First-principles data

Q: What does LAK on r2SCAN geometries give for an In atom (neighbours O at 2.04, 2.09, 2.11, 2.28 and 2.45 Å; nearest metal Ga at 2.90 Å; 3.59 Å from the defect) at an O vacancy (charge +1; the missing O was bonded to 1 In, 1 Ga and 1 Zn; nearest metals Ga at 2.1 Å, In at 2.1 Å, Zn at 2.5 Å, Zn at 3.2 Å and Ga at 3.4 Å) in amorphous multicomponent oxide with In, Ga and Zn cations in a mole ratio of 1:3:6 (remark: not checked against measurements; a learned potential made the glass; the isotropic part lacks core polarization; this form is never the stable one in HSE06)?
A: The ¹¹⁵In hyperfine tensor average (Axx + Ayy + Azz)/3 is 45.2 MHz, the principal ¹¹⁵In hyperfine coupling constant of least magnitude is 44.2 MHz, the principal hyperfine parameter Aii of ¹¹⁵In (second largest in magnitude) is 44.5 MHz and the ¹¹⁵In hyperfine coupling tensor principal component (largest in magnitude) is 46.8 MHz.

Task: estimate the rev-vdW-DF2 result for O/ε-TaN(10-11) (atomic adlayer, N-terminated substrate) (1.12 nm² surface supercell) (remark: not checked against measurements; the surface itself rearranges; may be far too high, as forms that rebuild the surface were set aside).
Answer: mean reaction energy per adsorbate for forming the adlayer from O2(g), at 17.9 nm⁻² -2.65 eV

Q: What does HSE06 on r2SCAN+rVV10 geometries give for the 180° domain boundary on (11-20) in wurtzite Zn0.500Mg0.500O ((11-20) armchair IDB, one 240-site random-alloy cell) (remark: not checked against measurements)?
A: The wall energy is 147 mJ/m² and the mean areal energy barrier for flat-wall motion over one step is 122 mJ/m².

Q: What does r2SCAN+rVV10 give for a 6-atom Ni cluster on monolayer MoSe2 (lowest form found, unreacted with the surface) (remark: this method missed its lab check)?
A: The energy gain per atom on clustering of isolated adatoms (positive if clustering is favorable) is 0.23 eV, the E_f/atom, referenced to the bulk metal is 1.78 eV and the energy released per atom on forming the adsorbed cluster from free gas-phase atoms (positive if exothermic) is 3.07 eV.

Task: estimate the RPBE result for O diffusion along the coincidence interface of Rh(111) with O-terminated α-quartz SiO2(0001) (commensurate 13:4 interface supercell, rotated 13.9°, SiO2 strained -1.5%/-1.5%) (remark: the same calculation in r2SCAN missed its lab check; an idealized interface).
Answer: diffusion activation energy along [-101], including any defect formation 1.86 eV, diffusion activation energy along [1-21], including any defect formation 1.86 eV, change in diffusion activation energy from bulk to boundary (direction of lowest activation energy) 0.53 eV and activation energy in the easiest direction minus the bulk value, plus the segregation energy -1.57 eV

Q: What does DFT-HSE06 give for an O–vacancy defect pair (O_C–V_C) in 3C-silicon carbide (3C polytype, charge +1, spin 1/2, about Cs symmetry, nucleus: Si with 4 C at 1.88 to 1.91 Å, 3.06 Å from the atom with the most spin, mean of 2 alike)?
A: The site spin magnetisation (Voronoi-cell integration) is 0.007 electrons, the Ns↑ − Ns↓ in the atom's PAW sphere is 0.001 electrons, the net p-electron spin within the atom's projector augmented-wave sphere is 0.003 electrons and the d-projected spin magnetization within the atom's PAW sphere is 0.001 electrons.

Q: What does RPBE//r2SCAN+rVV10 give for the reaction SiH2Cl* → SiH2* + Cl* (decomposition of an adsorbed fragment; the group's Cl moves to a surface Si atom that is three or more bonds from its site, and its Si atom bonds to a surface Si atom that is two bonds from its site) at the two atoms of one dimer (Si-SiH2Cl and Ge-Cl) on otherwise clean Si(001)-(2×1) surface (surface cell area 2.36 nm²) (remark: r2SCAN+rVV10 missed its lab check on barriers; a lower path may exist; a state with two lone dangling bonds may have a lower, spin-polarized form)?
A: The activation energy barrier (Ea) is 0.82 eV and the reverse activation barrier Ea(rev) is 1.08 eV.

Task: estimate the DFT-r2SCAN result for a C–Ge defect pair (C_Si–Ge_Si) in β-silicon nitride (charge 0, Cs symmetry, local vibrational mode: the 2nd highest of 4, in a phonon gap) (remark: its lab check passed, but had no case like this).
Answer: harmonic vibrational frequency shift on substituting ¹³C for the defect's ¹²C -6.8 1/cm

Task: estimate the B2GP-PLYP-D3(BJ)//ωB97X-D3(BJ) result for the gas-phase dissociative ionization e⁻ + ZnH(OiPr) → Zn(OiPr)⁺ + H + 2 e⁻ (remark: not checked against measurements).
Answer: thermodynamic threshold (T = 0 K) 11.40 eV

Task: estimate the HISS result for an N dangling bond (backed by three Ga) near the interface of SiO2 on the polar faces of GaN (0.9 Å into the GaN from interface 2, the N face, (000-1), of GaN against SiO2, total charge +1, reaction: N-H + H on an anion → bare N + H2) (remark: one path at one site in one model; the reactants have a lower arrangement; not checked against measurements).
Answer: relative IS energy (reference: neutral dangling bond alone + H2 gas + hole at Ev of GaN) -5.57 eV

Task: estimate the harmonic transition-state theory on rev-vdW-DF2 result for the reaction CHCHCHCC* → C2H2* + CHCC* on Si-terminated NbSi2(10-12) (remark: this method missed its lab check on barriers; the barrier may be far too high, as the path may not begin at the reactant's lowest pose).
Answer: log10 of the rate constant of the forward reaction in s⁻¹ at 200 °C -3.7, log10 of the rate constant of the forward reaction in s⁻¹ at 300 °C -0.7 and log10 of the rate constant of the forward reaction in s⁻¹ at 400 °C 1.5

Q: What does DFT-PBEsol give for interstitially dissolved fluorine at the asymmetric 70° boundary between (10 -6 -4 1) and (8 -6 -2 -9) facing planes in hcp ruthenium (site ranked 72 of 79 by stability with a machine-learned interatomic potential (1 = most stable), 0.99 solute atoms/nm²) (remark: not checked against measurements; it moved off that site as it relaxed)?
A: The binding energy relative to the solute's most stable bulk Ru site, negative when bound is -1.75 eV.

Q: What does r2SCAN+rVV10//rev-vdW-DF2 give for AlH3(N(CH3)3) adsorbed on Al-terminated RuAl(100) precovered with 2.5 acac per nm² (1.61 nm² cell, acac: acetylacetonate) (remark: the same calculation in rev-vdW-DF2 missed its lab check on clean surfaces)?
A: The ΔE_ads (negative for stable adsorption) is -2.15 eV.

Q: What does ωB97M-V/SMD//B3LYP-D4 give for the intermediate in the aqueous cleavage of the Si-O bond of Si(OH)2-O in the ring Si(OH)2O(Si(OH)2O)2 (a cluster model of strained SiO2) by F⁻ (3 further explicit waters, etchant at 1 mol/L, associative path; at this point: adduct)?
A: The Si-O Wiberg bond order (bond to the leaving group) is 0.65, the q_IAO(central Si) is 1.91 e, the IAO charge q(O) of the leaving atom is -1.03 e and the Wiberg bond order of the new Si–F bond is 0.48.

Q: What does PBEsol on HSE06 geometries give for interstitial H in zinc-blende GaAs in F-43m (charge 0, spin 1/2, about C3v symmetry, nucleus: Ga with 1 H at 1.68 Å and 3 As at 2.43 Å, 3.39 Å from the atom with the most spin) (remark: this charge is never the stable one; the isotropic part lacks core polarization)?
A: The ⁶⁹Ga isotropic hyperfine coupling is 795 MHz and the dipolar hyperfine coupling T(⁶⁹Ga) (A∥ = A_iso + 2T) is 45.6 MHz.

Task: estimate the r2SCAN+rVV10//rev-vdW-DF2 result for an overlayer of fluorine adatoms on the ZrSi2(021) slab terminated by Si (bulk axes c < a < b) (0.92 nm² surface supercell) (remark: not checked against measurements).
Answer: mean reaction energy per adsorbate for forming the adlayer from F2(g), at 1.1 nm⁻² -4.43 eV

Q: What does RPBE + Boltzmann transport with electron-phonon scattering give for YCu in Pm-3m (remark: the same calculation in r2SCAN missed its lab check)?
A: The phonon contribution to the electrical resistivity at 295 K is 17.0 uOhm cm and the electron mean free path at 295 K, ρλ/ρph is 7.03 nm.

Q: What does LAK on r2SCAN geometries give for an In atom (bonded to 5 O; 2.69 Å from the defect) at an O vacancy holding two H (charge 0; as two H on metals; the missing O was bonded to 3 In and 1 Ga; nearest metals Ga at 1.8 Å, In at 2.3 Å, In at 2.7 Å, In at 2.7 Å and In at 3.4 Å) in amorphous multicomponent oxide with In, Ga and Zn cations in a mole ratio of 3:1:1 (remark: such values missed their lab check, which had only other elements; a learned potential made the glass; the sign means little, as η is near 1)?
A: The C_Q (e²qQ/h) of ¹¹⁵In is -372 MHz.

Task: estimate the LAK + Landauer transport result for the Σ3 (112)[1-10] symmetric tilt grain boundary in rock-salt TaC (remark: the same calculation in r2SCAN missed its lab check on pure metals' clean boundaries).
Answer: resistance-area product 1.53 fΩ m², ⟨R⟩, average electron reflection probability 63.1 % and Landauer G/A 0.4114 ×10¹⁵ S/m²

Task: estimate the PBEsol on rescaled r2SCAN geometries result for a free-standing wire, 1.99 nm across and running along [110], of copper (Cu) in Fm-3m (periodic cell of 69 atoms, current parallel to the wire, at 300 K) (remark: not checked against measurements; the k-mesh may miscount a channel).
Answer: ballistic conductance G with a rigid -0.2 eV shift of the Fermi level 44.6 G₀, ballistic conductance G with a rigid -0.1 eV shift of the Fermi level 45.5 G₀, ballistic conductance G with a rigid +0.1 eV shift of the Fermi level 46.2 G₀ and ballistic conductance G with a rigid +0.2 eV shift of the Fermi level 46.5 G₀

Task: estimate the DFT-r2SCAN result for C on O's site next to C on O's site in monoclinic HfO2 in P21/c (charge 0, on the O site with 4 Hf at 2.14 to 2.25 Å and the O site with 3 Hf at 2.04 to 2.14 Å).
Answer: average net Bader charge of 2 hafnium atoms at a distance of 3.1 Å from the defect centre 2.61 e, average net Bader charge of 2 oxygen atoms at a distance of 3.2 Å from the defect centre -1.29 e, O QTAIM charge (single atom, 3.3 Å from the defect centre, lower-valued of 2 site types there) -1.36 e, net Bader charge of one oxygen atom located 3.3 Å from the center of the defect, for the higher-valued of 2 kinds of site there -1.30 e, q_Bader(O) for one atom 3.5 Å from the defect center -1.29 e and q_Bader(O) for one atom 4.0 Å from the defect center -1.35 e

Task: estimate the HSE06 (partly with r2SCAN force constants) + T-matrix and Boltzmann transport result for W on Al's site in wurtzite AlN in P63mc (charge +3, no free-carrier scattering, 1e20 defects/cm³, averaged over directions) (remark: the same calculation in r2SCAN missed its lab check on dopants that give free carriers; the defect's scattering is probably a little low).
Answer: lattice thermal conductivity reduction at room temperature 74 % and defect-induced thermal resistivity at room temperature 8.6 m K/kW

Task: estimate the PBE0-D3(BJ) result for gaseous Ti(NMe2)3(NEt2).
Answer: μ 0.16 D, HOMO level -5.74 eV, calculated HOMO–LUMO gap 5.29 eV, zero-point vibrational energy (ZPVE) 1005.7 kJ/mol, S°_298 667 J/(mol K) and harmonic frequency of the mode with the highest IR intensity 2963 1/cm

Task: estimate the DFT-HSE06 result for a Mn dopant on a Ga site in monoclinic gallium oxide (ground-state configuration in each charge state) (remark: the supercell may bias an open shell's anisotropy; not checked against measurements).
Answer: lowest eigenvalue of the elastic dipole tensor in charge state 0 (positive for lattice expansion) -0.6 eV, P2 (q = 0), elastic dipole tensor eigenvalue with P1 ≤ P2 ≤ P3 (positive for expansion) 0.3 eV and elastic dipole tensor, max. principal value (q = 0, > 0 for expansion) 5.2 eV